Simulation summary

## VTaSe4 in P-6m2, -3% biaxial strain in the (0001) plane
PBE+D3(BJ) results
perpendicular strain ε_⊥ along the (0001) normal: 1.332 %

## hexagonal Ti₆AlSiC₄ in P6̄m2, No. 187, -1.5% (0001) biaxial strain
PBEsol results
perpendicular strain ε_⊥ along the (0001) normal: 0.828 %

## trigonal TaSiC₂ in P3m1, No. 156, -0.5% (0001) biaxial strain
PBE results
perpendicular strain ε_⊥ along the (0001) normal: 0.279 %

## smithsonite (ZnCO₃) in R3̄c, No. 167, +1.5% (0001) biaxial strain
PBEsol results
remark: doubtful
perpendicular strain ε_⊥ along the (0001) normal: -1.520 %

## trigonal SiGe in P3̄m1, No. 164, +1.2% (0001) biaxial strain
PBEsol results
perpendicular strain ε_⊥ along the (0001) normal: -0.370 %

## hexagonal diamond (C), +0.8% (0001) biaxial strain
PBE results
perpendicular strain ε_⊥ along the (0001) normal: -0.017 %

## CdZnSeTe in P3m1, -0.5% biaxial strain in the (0001) plane
PBEsol results
perpendicular strain ε_⊥ along the (0001) normal: 0.350 %

## trigonal InGa₃Al₂N₆ in P3m1, No. 156, -2.4% (0001) biaxial strain
PBE results
perpendicular strain ε_⊥ along the (0001) normal: 1.202 %

## hexagonal Mg₂ZnO₃ in P6̄m2, No. 187, -1% (0001) biaxial strain
r2SCAN results
perpendicular strain ε_⊥ along the (0001) normal: 0.844 %

## rhombohedral PbSnSSe in R3m, No. 160, +1.6% (0001) biaxial strain
PBEsol results
perpendicular strain ε_⊥ along the (0001) normal: -1.749 %

## h-BN, -1.2% (0001) biaxial strain
rVV10 results
perpendicular strain ε_⊥ along the (0001) normal: -0.197 %

## VAl3O6 in R3, -2% biaxial strain in the (0001) plane
PBE results
perpendicular strain ε_⊥ along the (0001) normal: 1.316 %

## Cd2TiGeO6 in R3, -1% biaxial strain in the (0001) plane
PBE results
perpendicular strain ε_⊥ along the (0001) normal: 0.913 %

## AlBN2 in P3m1, -2.4% biaxial strain in the (0001) plane
PBE results
perpendicular strain ε_⊥ along the (0001) normal: 0.804 %

## Al5P3As2 in R3m, +3% biaxial strain in the (0001) plane
PBEsol results
perpendicular strain ε_⊥ along the (0001) normal: -1.565 %

## rhombohedral BaFe₂HfO₆ in R3, No. 146, -3.6% (0001) biaxial strain
PBEsol results
perpendicular strain ε_⊥ along the (0001) normal: 3.310 %